Simulation summary

[DFT-HSE06] LuSiO [R-3m], applied [11-20]–[1-100] shear of +1.12%: calculated band gap = 1.24 eV
[SOGGA11] Y4Co2Sn5 [C2/m], +1% biaxial strain in the (010) plane: density of states within about 0.4 eV of the Fermi level = 0.673 states/eV per atom
[GW (G0W0 from r2SCAN)] chromium selenide bromide (CrSeBr) [C2/m], parallel magnetic moments: calculated band gap = 1.97 eV
[DFT-PBEsol] HfPdNi2Si4 [Pm]: volume = 13.6 Å³/atom
[r2SCAN+SOC] Na2MgBr2Cl2 [I4/mmm]: volume = 26.0 Å³/atom
[LC-ωPBE] MgCdZn4Te6 [Cm]: calculated band gap = 6.72 eV
[DFT (LDA)] LaCu2AsP [Cmcm]: density of states within about 0.4 eV of the Fermi level = 0.374 states/eV per atom
[DFT-PBEsol] BaGa4O7 [Pmn21]: volume = 14.2 Å³/atom
[DFT-r2SCAN] Cr3Ir [Immm]: density = 11.94 g/cm³, mean distance to the nearest neighbour = 2.407 Å, lattice constant a = 2.858 Å, lattice constant b = 4.177 Å, lattice constant c = 8.116 Å, mean distance from the Cr site to its first shell of neighbours = 2.627 Å
[DFT-PBEsol] BaCdAsF [P4/nmm], +1.5% [001] uniaxial strain: lowest optical phonon at the zone centre (negative if imaginary) = 57.09 cm⁻¹
[PET-OMat-S (machine-learned potential)] Mg2ScPd3 [P4/mmm]: volume = 16.9 Å³/atom
[HSE06+BSE] Sc2GaF9 [P-3m1], -2.4% [0001] uniaxial strain: binding energy of the lowest direct exciton = 2.657 eV, energy of the lowest bright exciton = 6.521 eV, refractive index at 589 nm with excitons = 1.511
[DFT-PBEsol] Cs4TaNb3N8 [P-4]: hole mass (harmonic mean over directions) = 0.607 m_e, median energy of the optical transitions = 4.279 eV
[DFT-r2SCAN] Mg4SiGe3P2As6 [P1], uniaxial ε_[001] = +1.5%, ε⊥ = 0: calculated band gap = 1.49 eV
[DFT-PBEsol] Pt2Al3 [P63/mmc]: volume = 17.0 Å³/atom
[DFT (LDA)] MnAuNiAl [Pmmm], fixed MnRhNiAl cell: orbital moment of the most magnetic element = 0.012 μB